Task: estimate the r2SCAN shifted to the HSE06 gap result for C$_{2}$KO$_{6}$Rb$_{3}$ (P$\bar{3}$m1).
Answer: lowest photon energy with direct absorption coefficient α$_{dir}$ ≥ 1 μm⁻¹ 6.70 eV, calculated absorption onset relative to the band gap 1.57 eV, lowest photon energy with direct absorption coefficient α$_{dir}$ ≥ 10 μm⁻¹ 8.26 eV, direct-transition absorption coefficient α(589 nm) 0.00 per μm and ideal solar cell efficiency η (thickness L = 0.5 μm, direct absorption) 0.0 %

Task: estimate the r2SCAN shifted to the HSE06 gap result for KO$_{12}$Se$_{2}$V$_{3}$ (P6$_{3}$).
Answer: lowest photon energy with direct absorption coefficient α$_{dir}$ ≥ 1 μm⁻¹ 4.21 eV, calculated absorption onset relative to the band gap 0.12 eV, lowest photon energy with direct absorption coefficient α$_{dir}$ ≥ 10 μm⁻¹ 4.50 eV, direct-transition absorption coefficient α(589 nm) 0.00 per μm and ideal solar cell efficiency η (thickness L = 0.5 μm, direct absorption) 0.0 %

Q: What does r2SCAN shifted to the HSE06 gap give for Rb$_{2}$Be(SO$_{4}$)$_{2}$·2H$_{2}$O (P2$_{1}$/c)?
A: The lowest photon energy with direct absorption coefficient α$_{dir}$ ≥ 1 μm⁻¹ is 8.46 eV, the calculated absorption onset relative to the band gap is 1.46 eV, the lowest photon energy with direct absorption coefficient α$_{dir}$ ≥ 10 μm⁻¹ is 9.36 eV, the direct-transition absorption coefficient α(589 nm) is 0.00 per μm and the ideal solar cell efficiency η (thickness L = 0.5 μm, direct absorption) is 0.0 %.

Task: estimate the r2SCAN+rVV10 shifted to the HSE06 gap result for Cl$_{6}$Cs$_{2}$K$_{3}$Na (C2/m).
Answer: lowest photon energy with direct absorption coefficient α$_{dir}$ ≥ 1 μm⁻¹ 6.30 eV, calculated absorption onset relative to the band gap 0.05 eV, lowest photon energy with direct absorption coefficient α$_{dir}$ ≥ 10 μm⁻¹ 7.08 eV, direct-transition absorption coefficient α(589 nm) 0.00 per μm and ideal solar cell efficiency η (thickness L = 0.5 μm, direct absorption) 0.0 %

Q: What does r2SCAN shifted to the HSE06 gap give for N$_{6}$WZr$_{3}$ (Cmc2$_{1}$)?
A: The lowest photon energy with direct absorption coefficient α$_{dir}$ ≥ 1 μm⁻¹ is 2.95 eV, the calculated absorption onset relative to the band gap is 0.35 eV, the lowest photon energy with direct absorption coefficient α$_{dir}$ ≥ 10 μm⁻¹ is 3.19 eV, the direct-transition absorption coefficient α(589 nm) is 0.00 per μm and the ideal solar cell efficiency η (thickness L = 0.5 μm, direct absorption) is 4.5 %.

Task: estimate the r2SCAN+rVV10 shifted to the HSE06 gap result for Br$_{6}$NaRb$_{2}$Tl$_{3}$ (C2/m).
Answer: lowest photon energy with direct absorption coefficient α$_{dir}$ ≥ 1 μm⁻¹ 4.17 eV, calculated absorption onset relative to the band gap 0.17 eV, lowest photon energy with direct absorption coefficient α$_{dir}$ ≥ 10 μm⁻¹ 4.85 eV, direct-transition absorption coefficient α(589 nm) 0.00 per μm and ideal solar cell efficiency η (thickness L = 0.5 μm, direct absorption) 0.0 %

Q: What does r2SCAN+rVV10 shifted to the HSE06 gap give for C$_{16}$H$_{20}$Cl$_{2}$FeMnN$_{6}$O$_{2}$ (P$\bar{1}$)?
A: The lowest photon energy with direct absorption coefficient α$_{dir}$ ≥ 1 μm⁻¹ is 5.20 eV, the calculated absorption onset relative to the band gap is 0.51 eV, the lowest photon energy with direct absorption coefficient α$_{dir}$ ≥ 10 μm⁻¹ is 6.67 eV, the direct-transition absorption coefficient α(589 nm) is 0.00 per μm and the ideal solar cell efficiency η (thickness L = 0.5 μm, direct absorption) is 0.0 %.

Q: What does r2SCAN+rVV10 shifted to the HSE06 gap give for C$_{10}$H$_{13}$Br$_{2}$N (Fdd2)?
A: The lowest photon energy with direct absorption coefficient α$_{dir}$ ≥ 1 μm⁻¹ is 4.13 eV, the calculated absorption onset relative to the band gap is 0.03 eV, the lowest photon energy with direct absorption coefficient α$_{dir}$ ≥ 10 μm⁻¹ is 4.27 eV, the direct-transition absorption coefficient α(589 nm) is 0.00 per μm and the ideal solar cell efficiency η (thickness L = 0.5 μm, direct absorption) is 0.0 %.

Task: estimate the r2SCAN+rVV10 shifted to the HSE06 gap result for C$_{4}$H$_{14}$N$_{3}$O$_{12}$S$_{2}$Tb (P$\bar{1}$) (remark: 4f levels left out).
Answer: lowest photon energy with direct absorption coefficient α$_{dir}$ ≥ 1 μm⁻¹ 4.77 eV, calculated absorption onset relative to the band gap 0.12 eV, lowest photon energy with direct absorption coefficient α$_{dir}$ ≥ 10 μm⁻¹ 6.45 eV, direct-transition absorption coefficient α(589 nm) 0.00 per μm and ideal solar cell efficiency η (thickness L = 0.5 μm, direct absorption) 0.0 %

Q: What does r2SCAN shifted to the HSE06 gap give for CsF$_{6}$LiPb (P312)?
A: The lowest photon energy with direct absorption coefficient α$_{dir}$ ≥ 1 μm⁻¹ is 5.76 eV, the calculated absorption onset relative to the band gap is 0.15 eV, the lowest photon energy with direct absorption coefficient α$_{dir}$ ≥ 10 μm⁻¹ is 6.12 eV, the direct-transition absorption coefficient α(589 nm) is 0.00 per μm and the ideal solar cell efficiency η (thickness L = 0.5 μm, direct absorption) is 0.0 %.

Task: estimate the r2SCAN+rVV10 shifted to the HSE06 gap result for C12H14AgF6N6P (C2/c).
Answer: lowest photon energy with direct absorption coefficient α$_{dir}$ ≥ 1 μm⁻¹ 3.11 eV, calculated absorption onset relative to the band gap 0.06 eV, lowest photon energy with direct absorption coefficient α$_{dir}$ ≥ 10 μm⁻¹ 3.36 eV, direct-transition absorption coefficient α(589 nm) 0.00 per μm and ideal solar cell efficiency η (thickness L = 0.5 μm, direct absorption) 3.2 %

Q: What does r2SCAN shifted to the HSE06 gap give for BeCaCl$_{4}$ (I4$_{1}$/amd)?
A: The lowest photon energy with direct absorption coefficient α$_{dir}$ ≥ 1 μm⁻¹ is 7.49 eV, the calculated absorption onset relative to the band gap is 0.02 eV, the lowest photon energy with direct absorption coefficient α$_{dir}$ ≥ 10 μm⁻¹ is 7.55 eV, the direct-transition absorption coefficient α(589 nm) is 0.00 per μm and the ideal solar cell efficiency η (thickness L = 0.5 μm, direct absorption) is 0.0 %.

Q: What does r2SCAN+rVV10 shifted to the HSE06 gap give for ClF$_{6}$HgP (C2)?
A: The lowest photon energy with direct absorption coefficient α$_{dir}$ ≥ 1 μm⁻¹ is 3.93 eV, the calculated absorption onset relative to the band gap is 0.28 eV, the lowest photon energy with direct absorption coefficient α$_{dir}$ ≥ 10 μm⁻¹ is 4.57 eV, the direct-transition absorption coefficient α(589 nm) is 0.00 per μm and the ideal solar cell efficiency η (thickness L = 0.5 μm, direct absorption) is 0.1 %.

Q: What does r2SCAN+rVV10 shifted to the HSE06 gap give for BrF$_{2}$KSn (P2$_{1}$/m)?
A: The lowest photon energy with direct absorption coefficient α$_{dir}$ ≥ 1 μm⁻¹ is 4.67 eV, the calculated absorption onset relative to the band gap is 0.13 eV, the lowest photon energy with direct absorption coefficient α$_{dir}$ ≥ 10 μm⁻¹ is 4.83 eV, the direct-transition absorption coefficient α(589 nm) is 0.00 per μm and the ideal solar cell efficiency η (thickness L = 0.5 μm, direct absorption) is 0.0 %.

Task: estimate the r2SCAN shifted to the HSE06 gap result for BeH$_{4}$Li$_{2}$ (P2$_{1}$/c).
Answer: lowest photon energy with direct absorption coefficient α$_{dir}$ ≥ 1 μm⁻¹ 6.13 eV, calculated absorption onset relative to the band gap 0.48 eV, lowest photon energy with direct absorption coefficient α$_{dir}$ ≥ 10 μm⁻¹ 6.39 eV, direct-transition absorption coefficient α(589 nm) 0.00 per μm and ideal solar cell efficiency η (thickness L = 0.5 μm, direct absorption) 0.0 %

Q: What does r2SCAN+U+rVV10 shifted to the HSE06 gap give for Br$_{2}$Fe (C2/m)?
A: The lowest photon energy with direct absorption coefficient α$_{dir}$ ≥ 1 μm⁻¹ is 3.31 eV, the calculated absorption onset relative to the band gap is 0.15 eV, the lowest photon energy with direct absorption coefficient α$_{dir}$ ≥ 10 μm⁻¹ is 4.32 eV, the direct-transition absorption coefficient α(589 nm) is 0.00 per μm and the ideal solar cell efficiency η (thickness L = 0.5 μm, direct absorption) is 1.9 %.

Task: estimate the r2SCAN+U shifted to the HSE06 gap result for NaNi$_{4}$O$_{12}$P$_{3}$ (Pnnm).
Answer: lowest photon energy with direct absorption coefficient α$_{dir}$ ≥ 1 μm⁻¹ 4.88 eV, calculated absorption onset relative to the band gap 0.44 eV, lowest photon energy with direct absorption coefficient α$_{dir}$ ≥ 10 μm⁻¹ 5.40 eV, direct-transition absorption coefficient α(589 nm) 0.00 per μm and ideal solar cell efficiency η (thickness L = 0.5 μm, direct absorption) 0.0 %

Task: estimate the r2SCAN+rVV10 shifted to the HSE06 gap result for Bi$_{2}$F$_{8}$Pd (C2/m).
Answer: lowest photon energy with direct absorption coefficient α$_{dir}$ ≥ 1 μm⁻¹ 3.88 eV, calculated absorption onset relative to the band gap 0.14 eV, lowest photon energy with direct absorption coefficient α$_{dir}$ ≥ 10 μm⁻¹ 4.00 eV, direct-transition absorption coefficient α(589 nm) 0.00 per μm and ideal solar cell efficiency η (thickness L = 0.5 μm, direct absorption) 0.1 %

Task: estimate the r2SCAN+rVV10 shifted to the HSE06 gap result for C24H32N2NiO10 (P-1).
Answer: lowest photon energy with direct absorption coefficient α$_{dir}$ ≥ 1 μm⁻¹ 3.85 eV, calculated absorption onset relative to the band gap 0.32 eV, lowest photon energy with direct absorption coefficient α$_{dir}$ ≥ 10 μm⁻¹ 4.35 eV, direct-transition absorption coefficient α(589 nm) 0.00 per μm and ideal solar cell efficiency η (thickness L = 0.5 μm, direct absorption) 0.2 %

Task: estimate the r2SCAN+rVV10 shifted to the HSE06 gap result for Cl$_{8}$CsYZn$_{2}$ (R$\bar{3}$).
Answer: lowest photon energy with direct absorption coefficient α$_{dir}$ ≥ 1 μm⁻¹ 5.33 eV, calculated absorption onset relative to the band gap 0.08 eV, lowest photon energy with direct absorption coefficient α$_{dir}$ ≥ 10 μm⁻¹ 6.27 eV, direct-transition absorption coefficient α(589 nm) 0.00 per μm and ideal solar cell efficiency η (thickness L = 0.5 μm, direct absorption) 0.0 %

Task: estimate the r2SCAN shifted to the HSE06 gap result for BaSb2O6 (Fddd).
Answer: lowest photon energy with direct absorption coefficient α$_{dir}$ ≥ 1 μm⁻¹ 4.74 eV, calculated absorption onset relative to the band gap 0.54 eV, lowest photon energy with direct absorption coefficient α$_{dir}$ ≥ 10 μm⁻¹ 5.42 eV, direct-transition absorption coefficient α(589 nm) 0.00 per μm and ideal solar cell efficiency η (thickness L = 0.5 μm, direct absorption) 0.0 %

Task: estimate the r2SCAN shifted to the HSE06 gap result for o-HfO$_{2}$ (Pca2$_{1}$).
Answer: lowest photon energy with direct absorption coefficient α$_{dir}$ ≥ 1 μm⁻¹ 6.42 eV, calculated absorption onset relative to the band gap 0.33 eV, lowest photon energy with direct absorption coefficient α$_{dir}$ ≥ 10 μm⁻¹ 6.70 eV, direct-transition absorption coefficient α(589 nm) 0.00 per μm and ideal solar cell efficiency η (thickness L = 0.5 μm, direct absorption) 0.0 %

Task: estimate the r2SCAN shifted to the HSE06 gap result for triclinic NbO$_{3}$Rb.
Answer: lowest photon energy with direct absorption coefficient α$_{dir}$ ≥ 1 μm⁻¹ 5.11 eV, calculated absorption onset relative to the band gap 0.04 eV, lowest photon energy with direct absorption coefficient α$_{dir}$ ≥ 10 μm⁻¹ 5.47 eV, direct-transition absorption coefficient α(589 nm) 0.00 per μm and ideal solar cell efficiency η (thickness L = 0.5 μm, direct absorption) 0.0 %

Task: estimate the r2SCAN+U+rVV10 shifted to the HSE06 gap result for CdMnH2F8 (C2/m).
Answer: lowest photon energy with direct absorption coefficient α$_{dir}$ ≥ 1 μm⁻¹ 5.74 eV, calculated absorption onset relative to the band gap 0.69 eV, lowest photon energy with direct absorption coefficient α$_{dir}$ ≥ 10 μm⁻¹ 6.28 eV, direct-transition absorption coefficient α(589 nm) 0.00 per μm and ideal solar cell efficiency η (thickness L = 0.5 μm, direct absorption) 0.0 %

Task: estimate the r2SCAN shifted to the HSE06 gap+SOC result for Li$_{5}$O$_{5}$Pa (C2/m).
Answer: lowest photon energy with direct absorption coefficient α$_{dir}$ ≥ 1 μm⁻¹ 4.97 eV, calculated absorption onset relative to the band gap 0.26 eV, lowest photon energy with direct absorption coefficient α$_{dir}$ ≥ 10 μm⁻¹ 5.99 eV, direct-transition absorption coefficient α(589 nm) 0.00 per μm and ideal solar cell efficiency η (thickness L = 0.5 μm, direct absorption) 0.0 %

Task: estimate the r2SCAN+rVV10 shifted to the HSE06 gap result for C22H24Er2O16 (P-1) (remark: 4f levels left out).
Answer: lowest photon energy with direct absorption coefficient α$_{dir}$ ≥ 1 μm⁻¹ 4.59 eV, calculated absorption onset relative to the band gap 0.07 eV, lowest photon energy with direct absorption coefficient α$_{dir}$ ≥ 10 μm⁻¹ 4.59 eV, direct-transition absorption coefficient α(589 nm) 0.00 per μm and ideal solar cell efficiency η (thickness L = 0.5 μm, direct absorption) 0.0 %

Task: estimate the r2SCAN+U shifted to the HSE06 gap result for Ac2ZnMnO6 (C2/m).
Answer: lowest photon energy with direct absorption coefficient α$_{dir}$ ≥ 1 μm⁻¹ 3.83 eV, calculated absorption onset relative to the band gap 0.68 eV, lowest photon energy with direct absorption coefficient α$_{dir}$ ≥ 10 μm⁻¹ 3.90 eV, direct-transition absorption coefficient α(589 nm) 0.00 per μm and ideal solar cell efficiency η (thickness L = 0.5 μm, direct absorption) 0.2 %

Task: estimate the r2SCAN shifted to the HSE06 gap result for GaO$_{3}$Rb$_{3}$ (C2/m).
Answer: lowest photon energy with direct absorption coefficient α$_{dir}$ ≥ 1 μm⁻¹ 4.38 eV, calculated absorption onset relative to the band gap 0.29 eV, lowest photon energy with direct absorption coefficient α$_{dir}$ ≥ 10 μm⁻¹ 5.15 eV, direct-transition absorption coefficient α(589 nm) 0.00 per μm and ideal solar cell efficiency η (thickness L = 0.5 μm, direct absorption) 0.0 %

Q: What does r2SCAN+U shifted to the HSE06 gap give for NiO$_{4}$P (Pna2$_{1}$)?
A: The lowest photon energy with direct absorption coefficient α$_{dir}$ ≥ 1 μm⁻¹ is 3.04 eV, the calculated absorption onset relative to the band gap is 0.03 eV, the lowest photon energy with direct absorption coefficient α$_{dir}$ ≥ 10 μm⁻¹ is 3.16 eV, the direct-transition absorption coefficient α(589 nm) is 0.00 per μm and the ideal solar cell efficiency η (thickness L = 0.5 μm, direct absorption) is 4.1 %.

Task: estimate the r2SCAN shifted to the HSE06 gap result for TlCuPS3 (P21/c).
Answer: lowest photon energy with direct absorption coefficient α$_{dir}$ ≥ 1 μm⁻¹ 3.23 eV, calculated absorption onset relative to the band gap 0.19 eV, lowest photon energy with direct absorption coefficient α$_{dir}$ ≥ 10 μm⁻¹ 3.56 eV, direct-transition absorption coefficient α(589 nm) 0.00 per μm and ideal solar cell efficiency η (thickness L = 0.5 μm, direct absorption) 2.5 %

Q: What does r2SCAN shifted to the HSE06 gap give for Ba$_{2}$HfNpO$_{6}$ (C2/m)?
A: The lowest photon energy with direct absorption coefficient α$_{dir}$ ≥ 1 μm⁻¹ is 4.07 eV, the calculated absorption onset relative to the band gap is 0.33 eV, the lowest photon energy with direct absorption coefficient α$_{dir}$ ≥ 10 μm⁻¹ is 4.88 eV, the direct-transition absorption coefficient α(589 nm) is 0.00 per μm and the ideal solar cell efficiency η (thickness L = 0.5 μm, direct absorption) is 0.1 %.

Task: estimate the r2SCAN+rVV10 shifted to the HSE06 gap result for C$_{14}$H$_{10}$N$_{4}$O$_{6}$ (P2$_{1}$/c).
Answer: lowest photon energy with direct absorption coefficient α$_{dir}$ ≥ 1 μm⁻¹ 2.95 eV, calculated absorption onset relative to the band gap 0.14 eV, lowest photon energy with direct absorption coefficient α$_{dir}$ ≥ 10 μm⁻¹ 2.95 eV, direct-transition absorption coefficient α(589 nm) 0.00 per μm and ideal solar cell efficiency η (thickness L = 0.5 μm, direct absorption) 4.0 %